Crystal  Space group  System  Method  Remark  Result  lab value
Ca₂C₄N₄SeS₃  P1  -  HSE06 hybrid DFT  -  calculated band gap 4.4 eV  -
Cu₂PdZn₃  P4/mmm  -  MACE-MPA-0 (machine-learned potential)  doubtful: the cell is unstable against strain in DFT  incompressibility 116 GPa  -
Ti₃VC₃N  R3m  -  r2SCAN meta-GGA  -  calculated band gap 0.0 eV  -
Mg3Zn3S2Te4  P3m1  -  HSE06 hybrid DFT  -  CBM effective mass 0.24 mₑ  -
2H-WTe₂  -  (0001) plane strained biaxially by +0.8%  r2SCAN+rVV10  -  lattice parameter a 3.567 angstrom; unit-cell edge length c 14.16 angstrom; D_calc 9.345 g/cm³; average nearest-neighbor distance 2.728 angstrom; shortest W–neighbor distance in the first coordination shell 2.728 angstrom; maximum distance from W to its first-shell neighbors 2.728 angstrom  unstrained WTe2 (orthorhombic, Pmn21): density 9.43 g/cm³ (298 K)
Hf₂TiPt₉  P3̄m1  (0001) biaxial strain, ε∥ = -2.25%, ε⊥ = 0  PET-OMAD-S (machine-learned potential)  -  ΔE vs. the undeformed cell 30.09 meV/atom; average of the two in-plane principal stresses (tension taken as positive) -14.96 GPa  -
SnIn₂S₂Te₂  R3m  -  r2SCAN+rVV10  -  D_calc 5.877 g/cm³; average nearest-neighbor distance 2.792 angstrom; lattice parameter a 4.059 angstrom; unit-cell edge length c 39.66 angstrom; avg. NN distance at the In site (6 neighbors) 2.807 angstrom  -
ZrSe3  P21/m  -2% uniaxial strain along [010]  optPBE-vdW  -  calculated lowest direct band-gap energy E_dir 0.477 eV  -
Ta₂Mn₃Be  R3̄m  -  HSE06 hybrid DFT  without LO-TO splitting  top zone-centre optical mode 611 1/cm  -
Al₃InNP₃  Cm  -  GFN1-xTB (tight binding)  -  average volume per atom 20 Å^3/atom  -
B2 CoFe  -  (110) plane strained biaxially by -1.2%  DFT (PBEsol)  -  lowest optical-branch frequency at the BZ center (negative for an imaginary mode) 251.8 1/cm  -
Ge₃Sn₆C  R3m  at p = 1.5 GPa  DFT (PBEsol)  without LO-TO splitting  top zone-centre optical mode 527 1/cm  -
FeSi-type RuSi  -  -  rVV10  -  average volume per atom 14 Å^3/atom  -
NaCa2AlS4  I-42m  -  vdW-DF3-opt2  without LO-TO splitting  top zone-centre optical mode 421 1/cm  -
AgPbAsO₄  P1̄  -  DFT (PBEsol)  -  hole effective mass (harmonic mean over directions) 2.105 mₑ; G_Hill 18.98 GPa; VRH Young's modulus 49.25 GPa; Poisson's ratio (Voigt–Reuss–Hill average) 0.298; longitudinal wave speed cL in a polycrystal 3.057 km/s  -
Pb₄SnSe₂Te₃  R3m  -  DFT (PBEsol)  -  ΔEf -0.4 eV/atom  -
ZrTaZn  Imma  -  DFT (PBEsol)  -  longitudinal wave speed cL in a polycrystal 4.605 km/s; shear sound speed (polycrystalline) 2.445 km/s; Debye temperature derived from elastic moduli 309.7 K  -
A15 Mo₃Si  Pm3̄n  in the Ti₃Si lattice  DFT-LDA  -  lowest optical-branch frequency at the BZ center (negative for an imaginary mode) 123.2 1/cm  -
Cd₃Zn₃Se₂Te₄  Cm  -  Stillinger-Weber (force field)  -  lowest optical-branch frequency at the BZ center (negative for an imaginary mode) 51.12 1/cm  -
Sr2CdO2Br2  C2/m  -  MACE-MPA-0 (machine-learned potential)  -  average volume per atom 24 Å^3/atom  -
Cs₂SrSn₂S₄  C2/m  -  PET-MAD-S 1.6 (machine-learned potential)  -  average volume per atom 33 Å^3/atom  -
Mg₂Hg₂ZnS₅  R3m  (112̄0) biaxial strain, ε∥ = -2.25%, ε⊥ = 0  HSE06 hybrid DFT  -  calculated lowest direct band-gap energy E_dir 1.554 eV; ΔE vs. the undeformed cell 10.85 meV/atom; average of the two in-plane principal stresses (tension taken as positive) -3.435 GPa  -
Nb₂W₃Mo₄  P3̄m1  (0001) plane strained biaxially by -0.5%  HLE17  -  N(E) within ~0.2 eV of EF 0.552 states/eV per atom  -
SrZnSi  P63/mmc  -  PET-OMat-S (machine-learned potential)  without LO-TO splitting  top zone-centre optical mode 282 1/cm  -